- post-reaction complex of the ligand exchange MoOF4 + SiH2Cl2 → MoOClF3 + SiH2ClF in the gas phase, S = 0: ωB97X-D3(BJ) distance between the Mo and F atoms whose bond is broken in the reaction 2.52 Å, bond order (Mayer) of the Mo–F bond broken on going from reactants to products 0.15, distance between the Si and Cl atoms whose bond is broken in the reaction 3.97 Å, bond order (Mayer) of the Si–Cl bond broken on going from reactants to products 0.00, separation of the molybdenum and chlorine atoms between which the reaction forms a bond 2.27 Å, bond order (Mayer) of the Mo–Cl bond formed on going from reactants to products 1.10
- reactant-complex minimum on the gas-phase potential energy surface for MoF6 + cyclo[NHSiH2NHSiH2] → Mo(NHSiH2NHSiH2F)F5, singlet; second reactant: a molecular model of a silazane ring of two Si; surface modeled: silicon nitride: ωB97X-D3(BJ) distance between the Mo and F atoms whose bond is broken in the reaction 1.86 Å, bond order (Mayer) of the Mo–F bond broken on going from reactants to products 0.92, distance between the Si and N atoms whose bond is broken in the reaction 1.81 Å, bond order (Mayer) of the Si–N bond broken on going from reactants to products 0.85, separation of the molybdenum and nitrogen atoms between which the reaction forms a bond 2.23 Å, bond order (Mayer) of the Mo–N bond formed on going from reactants to products 0.62
- gas-phase ligand substitution of MoF6 with SiH3N(CH3)2, giving Mo(N(CH3)2)F5 and releasing SiH3F: ωB97X-D3(BJ) length of the reacting Mo–F bond in the first reactant 1.82 Å, MBO(Mo–F) for the reacting bond in the first reactant 0.97, Hirshfeld charge q_Mo in reactant 1 1.15 e, R_Si–N (reacting bond in reactant 2) 1.72 Å, Si–N Mayer bond order in the second reactant (reacting bond) 1.11, charge on the silicon centre in the second reactant by Hirshfeld partitioning 0.34 e
- gaseous MoFCl3⁺, doublet, cation of: trichlorofluoromolybdenum: ωB97X-D3(BJ) R_Mo–F 1.779 Å, distance between the central Mo atom and a coordinating Cl atom 2.152 Å, θ_min(Cl–Mo–Cl) 106 °, largest Cl–Mo–Cl bond angle 108 °, θ_min(Cl–Mo–F) 107 °, widest Cl–Mo–F angle 121 °
- an intermediate of the gas-phase ligand exchange MoOF4 + AlH3 → MoH(O)F3 + AlH2F, singlet, with both the old and the new bonds: ωB97X-V distance between the Mo and F atoms whose bond is broken in the reaction 2.28 Å, bond order (Mayer) of the Mo–F bond broken on going from reactants to products 0.23, distance between the Al and H atoms whose bond is broken in the reaction 1.90 Å, bond order (Mayer) of the Al–H bond broken on going from reactants to products 0.24, separation of the molybdenum and hydrogen atoms between which the reaction forms a bond 1.80 Å, bond order (Mayer) of the Mo–H bond formed on going from reactants to products 0.68
- the reactant complex of the gas-phase abstraction MoF5 + H → MoF4 + HF, triplet: ωB97X-D3(BJ) distance between the Mo and F atoms whose bond is broken in the reaction 1.87 Å, bond order (Mayer) of the Mo–F bond broken on going from reactants to products 0.89, separation of the hydrogen and fluorine atoms between which the reaction forms a bond 3.58 Å, bond order (Mayer) of the H–F bond formed on going from reactants to products 0.00
- gas-phase reaction MoF6 + C6H5OH → Mo(OC6H5)F5 + HF, second reactant: a molecular model of a phenolic hydroxyl; surface modeled: an oxidised carbon mask, or a resist: ωB97X-D3(BJ) length of the reacting Mo–F bond in the first reactant 1.82 Å, MBO(Mo–F) for the reacting bond in the first reactant 0.97, Hirshfeld charge q_Mo in reactant 1 1.15 e, R_H–O (reacting bond in reactant 2) 0.96 Å, H–O Mayer bond order in the second reactant (reacting bond) 0.96
- the transition state of the gas-phase reaction MoOF4 + Si(OH)(OSiH3)3 → MoO(OH)F3 + SiF(OSiH3)3, singlet path; second reactant: a molecular model of a lone silanol; surface modeled: silica: ωB97X-D3(BJ) breaking Mo–F bond length 2.21 Å, Mayer bond order for the Mo-F bond being cleaved 0.27, breaking Si–O bond length 1.89 Å, Mayer bond order for the Si-O bond being cleaved 0.62, Mo···O separation in the nascent bond 1.99 Å, Mayer bond order (MBO) of the Mo–O bond being formed 0.60
- reactant complex (RC) for MoOF4 + B(OH)(OSiH3)2 → MoO(OB(OSiH3)2)F3 + HF in the gas phase, singlet; second reactant: a molecular model of boron's hydroxyl; surface modeled: silica: ωB97X-D3(BJ) distance between the Mo and F atoms whose bond is broken in the reaction 1.85 Å, bond order (Mayer) of the Mo–F bond broken on going from reactants to products 0.89, distance between the H and O atoms whose bond is broken in the reaction 0.97 Å, bond order (Mayer) of the H–O bond broken on going from reactants to products 0.87, separation of the molybdenum and oxygen atoms between which the reaction forms a bond 2.40 Å, bond order (Mayer) of the Mo–O bond formed on going from reactants to products 0.20
- reactant complex (RC) for MoF6 + HN(CH3)2 → Mo(N(CH3)2)F5 + HF (protolysis, gas phase), S = 0: ωB97X-D3(BJ) distance between the Mo and F atoms whose bond is broken in the reaction 1.87 Å, bond order (Mayer) of the Mo–F bond broken on going from reactants to products 0.92, distance between the H and N atoms whose bond is broken in the reaction 1.02 Å, bond order (Mayer) of the H–N bond broken on going from reactants to products 0.94, separation of the molybdenum and nitrogen atoms between which the reaction forms a bond 2.31 Å, bond order (Mayer) of the Mo–N bond formed on going from reactants to products 0.57